formula, space group, system, theory, remark, result
amorphous-phase Ga2O3, -, "O atom (bonded to 3 Ga; 3.26 Å from the defect) at an O vacancy with one H 2.6 Å away (charge -1; as H on metal; the missing O was bonded to 4 Ga; the metals nearest to the vacant site are Ga at 1.5 Å, Ga at 1.8 Å, Ga at 2.3 Å, Ga at 2.3 Å and Ga at 3.3 Å)", HSE06 on r²SCAN geometries, such values missed their lab check; a learned potential made the glass; metals trap two of the electrons, ¹⁷O quadrupole coupling constant (C_Q) 5.68 MHz
α-cristobalite SiO2(101) surface with 2.4 OSi(CH3)3 and 2.4 OH groups per nm², -, "N atom (in a molecule with no bond to the surface; bonded to 2 C; accepting an H bond from O) of intact adsorbed imidazole, areal coverage of 0.61 per square nanometer", HSE06 ΔSCF on r²SCAN+rVV10 geometries, "its lab check passed, but had no case like this; one of several forms of this termination", "N 1s binding energy (referenced to the vacuum level of the adsorbate-free surface, calibrated to one measured line) 403.94 eV"
adsorbate-free Pt(111), -, "Cl atom (in Cl3Si; bonded to Si; one of 2 alike) of reacted SiHCl3 (split into Cl3Si (on Pt) and H (on Pt)), areal coverage of 0.94 per square nanometer", r²SCAN+rVV10, other products may be lower, interatomic distance between bonded Cl and Si atoms 2.05 Å; vertical distance above the highest heavy atom of the adsorbate-free surface 3.4 Å
borophosphosilicate glass with three B and two P to 14 Si (modelled as Si28B6P4O75), -, "reaction P=O + H2 → P(H)-OH of one molecule with one P=O bond, at one 1.45 Å bond picked as typical, with the attacked P bonded to O at 1.45, O at 1.57, O at 1.57 and O at 1.58 Å, and the double bond's O to 1 P", r²SCAN+rVV10, "barely checked against measurements; the glass is a bond-switching model; probably about 0.2 eV too low, to judge by coupled cluster on molecules", TS energy (relative to the isolated molecule and bare glass) 2.16 eV; activation barrier ΔE‡ referenced to the molecule's most stable precursor state at the bond 2.27 eV
perovskite SrZrO3 with 1 Sr vacancy and 1 O vacancy in 8 formula units, -, "lowest arrangement found, stress-free, space group Pm, pseudocubic axes a ≤ b ≤ c", r²SCAN+rVV10, not checked against measurements; includes local shifts around the defects, avg. Zr polar shift ∥ a 0.019 Å; average b-axis polar displacement of zirconium atoms 0.038 Å; average polar displacement of Zr along c 0.000 Å; polarization P from ionic displacements and formal charges 6.5 μC/cm²
O adatoms on the stepped Rh(211) surface, -, "most favorable site, 1.4 O atoms nm⁻²", r²SCAN+rVV10 on rescaled rev-vdW-DF2 geometries, the same calculation in rev-vdW-DF2 missed its lab check on pure metals; the slab may have a lower magnetic state, "adsorption energy E_ad of oxygen with μ_O = E(H2O) − E(H2) (gas-phase molecules, E_ad < 0 exothermic) -0.04 eV"
amorphous SiO2 on an amorphous InGaZnO4 substrate, -, Si atom (bonded to 3 O at 1.56 to 1.59 Å; 4.1 Å from the defect's centre; 0.6 Å into the amorphous SiO2 from the interface) at an O vacancy with added S (charge +6; 2.8 Å into the amorphous InGaZnO4 from the interface) in a stack, HSE06 ΔSCF, atoms' shifts narrowly missed their lab check; one small model of the interface; includes a wider rearrangement of the stack; an unsure alignment; atoms move off their sites; the passivant doesn't stay bonded at the defect; the frozen core made Si's shifts 12% too large in test molecules, Si 2p chemical shift from the average binding energy in the bulk-like region of the amorphous SiO2 in the absence of the defect 1.41 eV
low-density non-crystalline InGaZnO4 (mass density 5.24 g/cm³), -, "O atom (neighbours Ga at 1.83 Å (which has 4 O), Zn at 1.90 Å (3 O), In at 2.08 Å (6 O); 2.93 Å from the defect) at an O vacancy (charge 0; the missing O was bonded to 2 Ga and 2 Zn; nearest metals Ga at 1.5 Å, Ga at 1.6 Å, Zn at 2.5 Å, Zn at 3.3 Å and Zn at 3.6 Å)", r²SCAN with half a core hole, such values missed their lab check; a learned potential made the glass, "ΔE_onset (O K-edge XAS, relative to the same atom without the defect) -0.40 eV; O K-edge NEXAFS centroid shift referenced to the same atom without the defect -0.08 eV"
Y/Mo co-substituted anatase TiO2 with 2 Y and 1 Mo on the Ti sublattice per 16 f.u., -, "relaxed to zero stress, lowest-energy configuration sampled", GGA-PBEsol, the same calculation in r2SCAN+rVV10 missed its lab check; the rutile cell is partly reconstructed; the rutile cell can't hold a distortion that may lower it; these methods wrongly put other TiO2 phases below rutile, total energy with respect to the rutile phase -48.4 meV per formula unit
"Si2H6/CH2CHCH2-covered δ-Ni2Si(100) (b < a < c, Ni-terminated, 2.9 CH2CHCH2/nm²)", -, simulation cell of 1.05 nm² in the surface plane, optB88-vdW//rev-vdW-DF2, "the same calculation in rev-vdW-DF2 missed its lab check on clean surfaces; the layer rearranges into a higher form than its reference, and a lower one may exist; it may split as it lands", adsorption energy E_ads (negative = bound) -1.56 eV; ΔΔE_ads vs. clean surface (positive = weaker binding) 1.15 eV
Bi adatom at a close-packed Ir(100) step, -, -, GGA-PBEsol, the same calculation in r2SCAN+rVV10 missed its lab check on barriers, "activation energy for adatom hopping on the upper terrace 0.950 eV; diffusion barrier for hopping along the lower step edge 0.523 eV; activation energy for hopping down over the step edge, starting at the upper edge 1.270 eV; saddle-point energy for hopping down the step relative to the terrace-diffusion saddle point 0.294 eV"
non-crystalline In-Zn oxide of metal composition In:Zn = 1:5, -, "O atom (of a hydroxyl; neighbours Zn at 2.06 Å (which has 4 O), Zn at 2.14 Å (5 O), Zn at 2.15 Å (4 O); H at 0.976 Å; 0.98 Å from the defect) at interstitial H (charge -1; as a hydroxyl; nearest metals Zn at 2.4 Å, Zn at 2.5 Å, Zn at 2.7 Å, Zn at 2.8 Å and In at 2.8 Å)", HSE06 ΔSCF on r²SCAN geometries, "a learned potential made the glass; it may ionize in a larger cell; metals trap two of the electrons, and in HSE06 such forms are almost never as stable as charge +1; includes a lasting rearrangement of the glass; without the cell's charged background, about 0.2 eV higher per unit of positive charge", O 1s core-level shift (CLS) from the mean O binding energy in the pristine film 1.41 eV
Al(C2H5)3I* + Cu* → Al(C2H5)2I* + Cu(C2H5)* on θ-CuAl2(101) with mixed Al/Cu termination, -, -, r²SCAN+rVV10//rev-vdW-DF2, this method puts whole depositions too far uphill; a bond is so stretched that an adsorbate may be little more than its pieces, reaction energy with each species adsorbed separately -0.82 eV
vitreous HfAl2O5, -, "reaction Hf-O + HCl → Hf-Cl + H-O of one molecule with one Hf-O bond, at one 3.89 Å bond picked for a low transition state and for a low product, with the attacked Hf bonded to 6 O, and the leaving O to 1 Al and 2 Hf at angles of 64°, 67° and 134° to the bond, in the product", r²SCAN+rVV10, a learned potential made the glass; other bonds change too; the molecule falls apart with no barrier; the attacked bond doesn't fully break, distance between the attacked Hf and the leaving O 3.96 Å; interatomic distance from the attacked Hf center to the Cl of the reacting molecule 2.64 Å; internuclear distance r from the transferred H to the Cl of the attacking molecule 1.85 Å; internuclear distance r from the migrating H to the leaving-group O 0.99 Å
ordered Ga0.875Al0.125As, F-43m, "Mg interstitial, chemically ordered alloy, growth conditions giving the lowest formation energy, Δμ(Mg) = -0.72 eV with respect to elemental Mg", r²SCAN with HSE06 band edges, a lower state may be missing; not checked against measurements, "E_f(q = +2, E_F = E_VBM) 0.48 eV; formation energy with the Fermi level at midgap 1.96 eV"
"H2* + O* → OH* + H* on RuAl (110), mixed Al–Ru terminated surface", -, -, harmonic transition-state theory on optB88-vdW//rev-vdW-DF2, the same calculation in rev-vdW-DF2 missed its lab check on barriers; DFT didn't follow the whole path, "log10 of the forward rate constant in s⁻¹ at 200 °C, per site at unit coverages -1.0; log10 of the forward rate constant in s⁻¹ at 300 °C, per site at unit coverages 1.4; log10 of the forward rate constant in s⁻¹ at 400 °C, per site at unit coverages 3.1; log10 of the site-normalized backward rate constant in s⁻¹ at unit coverages, 300 °C 2.9"
non-crystalline In-Zn oxide of metal composition In:Zn = 1:2, -, "O atom (bonded to 4 Zn at 1.91 to 2.07 Å), quenched structure 6, no defects", HSE06 on r²SCAN geometries, such values missed their lab check; a learned potential made the glass, ¹⁷O quadrupole coupling constant (C_Q) 2.12 MHz
vitreous MgSiO3, -, one Kr atom, PBE0-D3(BJ) on r²SCAN+rVV10 geometries, "not checked against measurements; a learned potential made the glass; in some cells a lower path may be missing, or counted from a lower form of the glass, or one of the path's saddles is unconfirmed, so the barrier may be too low", "energy barrier for permeation from the gas phase to the highest saddle point on the most favourable path through the glass, median across 5 simulation cells 4.11 eV; median percolation barrier for diffusion through 5 glass cells, each measured from its deepest site 3.72 eV"
"bare, unpassivated (0001) surface of the α polymorph of Al2O3", -, "C atom (bonded to 2 H and 2 F) of intact adsorbed CH2F2, areal coverage of 0.73 per square nanometer", PBEsol ΔSCF on r²SCAN+rVV10 geometries, "not checked against measurements; less sure, as electrons probably drifted into a level that the hole pulls down", ΔBE(C 1s) vs. C bonded to 2 H and 2 F in CH2F2(g) -0.82 eV
amorphous In-Ga oxide (In:Ga = 1:1), -, "In atom (bonded to 5 O at 2.12 to 2.26 Å), defect-free, quenched sample 5", r²SCAN, "such values missed their lab check, which had only other elements; a learned potential made the glass; the sign means little, as η is near 1", ¹¹⁵In NQCC (C_Q) -247 MHz; η_Q 0.98
(CH3)3CNH2 on NH-precovered Mo(110) (10.7 NH/nm²), -, simulation cell of 1.12 nm² in the surface plane, RPBE//rev-vdW-DF2, the same calculation in rev-vdW-DF2 missed its lab check on clean surfaces, adsorption energy E_ads (negative = bound) 0.45 eV; ΔΔE_ads vs. clean surface (positive = weaker binding) 0.81 eV
gallium monoarsenide (GaAs), F-43m, "germanium on the arsenic sublattice at the As-core Lomer dislocation, Burgers vector 1/2⟨110⟩, line along ⟨110⟩, glide plane (001), core structure: 5/7 ring, one defect per 16.0 Å of line", r²SCAN, the crystal between the cell's cores is strongly sheared, "distance between Ge and its closest neighboring atom at the core, charge -1 2.38 Å; Löwdin Q(Ge), core site, charge state -1 -0.06 e; core-centre distance of the minimum-energy site, charge -1 1.9 Å; excess Voronoi volume, in the undecorated dislocation core, of the lowest-energy site for defect charge -1 4.2 %"
substrate-free film of 7 cation layers cut parallel to (0001) from a wurtzite-type AlN crystal (P63mc), -, "p(2×2), +P face capped with 3 OH⁻ and −P face with 3 H⁺, 1 Ga on Al sites per 33 Å², dopants in the top cation layer of the +P face", LDA on r²SCAN+rVV10 geometries, not checked against measurements, solution energy (taking up wurtzite GaN and giving off wurtzite AlN) 0.064 eV per Ga
amorphous Ga-Zn oxide (Ga:Zn = 2:1), -, "O atom (bonded to 2 Ga and 1 Zn; 2.65 Å from the defect) at an O vacancy holding one H (charge -1; as H on metal; the missing O was bonded to 3 Ga; nearest metals Ga at 1.5 Å, Ga at 1.7 Å, Ga at 2.1 Å, Zn at 3.6 Å and Ga at 3.6 Å)", HSE06 on r²SCAN geometries, such values missed their lab check; a learned potential made the glass; metals trap two of the electrons, ¹⁷O quadrupole coupling constant (C_Q) 5.62 MHz
amorphous Ga-Zn oxide (Ga:Zn = 5:1), -, "Ga atom (neighbours O at 1.87, 1.87, 1.88 and 1.91 Å; nearest metal Ga at 3.06 Å; 4.56 Å from the defect) at an O vacancy holding one H (charge 0; as H on metal; the missing O was bonded to 2 Ga and 1 Zn; nearest metals Ga at 1.8 Å, Zn at 2.0 Å, Ga at 2.2 Å, Ga at 2.6 Å and Ga at 2.8 Å)", r²SCAN, not checked against measurements; a learned potential made the glass; it may ionize in a larger cell; this method's Ga and In couplings were 30 to 70% too small in two measured radicals; the isotropic part lacks core polarization; this form is never the stable one in HSE06, A_iso(⁶⁹Ga) 245 MHz; principal value of A(⁶⁹Ga) with the smallest magnitude 239 MHz; ⁶⁹Ga hyperfine tensor eigenvalue of second-largest magnitude 240 MHz; ⁶⁹Ga HFC tensor principal value of greatest magnitude 255 MHz
hydroxyl-covered monoclinic HfO2(-111) with OH densities of 2.3 nm⁻² (terminal) and 2.3 nm⁻² (bridging), -, "surface O atom (bonded to 3 Hf, and to Si of the adsorbate; 1.3 Å below the adsorbate-free surface's top heavy atom) beside the adsorbed product of the step O-Si(OEt)3* + H2O → O-Si(OH)(OEt)2* + EtOH (earlier: Si(OEt)4 binds at O-H and loses OEt as EtOH), areal coverage of 0.76 per square nanometer", PBEsol ΔSCF on r²SCAN+rVV10 geometries, "its lab check passed, but had no case like this; the product may have lower forms", "O 1s binding energy (referenced to the vacuum level of the adsorbate-free surface, calibrated to one measured line) 535.59 eV; O 1s binding energy shift relative to the substrate peak 0.24 eV"
wurtzite zinc monoxide, P63mc, "Pb replacing Zn, net magnetization 0 μB (q = +2), 1 μB (q = +1)", DD-r²SCAN + one-dimensional multiphonon theory with HSE06 coupling, "from an extrapolated curve; such values missed their lab check badly, and real capture can be far faster", "electron capture cross-section σ_n at 300 K via direct multiphonon emission, defect charge q = +2 before capture 4.4e-15 cm²"
gas-phase dissociative ionization e⁻ + SeMe(OtBu) → Se(OtBu) + CH3⁺ + 2 e⁻, -, -, B2GP-PLYP-D3(BJ)//ωB97X-D3(BJ), not checked against measurements, minimum energy thermochemically required for the reaction at 0 K 12.19 eV
β-Si3N4(0001) slab with 6.0 NH2 and 6.0 NH surface sites per nm², -, "reaction N-InMe2* + N2H4 → N-InMe(NHNH2)* + CH4 (co-reactant's ligand exchange; following N-H* + InMe3 → N-InMe2* + CH4; the grafted In is bonded to one N and two NH2 of the surface), periodic cell with a 1.50 nm² cross section", rev-vdW-DF2//r²SCAN+rVV10, r2SCAN+rVV10 missed its lab check on barriers; other bonds change too, energy barrier relative to the adsorbed reactants 1.51 eV
antipolar o-ZrO2 (Pbca) with uncompensated V_O on 1.56% of O sites, -, "in-plane lattice fixed to that of the (111)-oriented polar phase under -2% biaxial strain, own lowest-energy orientation, Zr32O63 supercell", HSE06 on r²SCAN+rVV10 geometries, not checked against measurements, relative energy with respect to the ferroelectric Pca2_1 film -15.6 meV per formula unit
tantalum(III) nitride (TaN), P-62m, "Sn replacing Ta, most stable of the symmetry-inequivalent sites", RPBE on r²SCAN geometries, not checked against measurements; may not be converged with the cell's size, solution energy of Sn relative to bulk Sn and bulk Ta 3.87 eV
cobalt monosilicide (CoSi), P213, "unsupported (110) film with a thickness of 0.62 nm, made, 12 atomic layers, Si-terminated on both faces and cut 0.58 Å above the next Co/Si layer, ordered H adlayer of 3.7 atoms/nm² on the top face, 300 K, current along [1-10]", PBEsol on rescaled r²SCAN geometries, not checked against measurements; functionals differ widely on its moments, ballistic-limit G/W (chemical potential shift Δμ = -0.2 eV) 1.34 G₀/nm; ballistic-limit G/W (chemical potential shift Δμ = -0.1 eV) 2.43 G₀/nm; ballistic-limit G/W (chemical potential shift Δμ = +0.1 eV) 3.31 G₀/nm; ballistic-limit G/W (chemical potential shift Δμ = +0.2 eV) 2.89 G₀/nm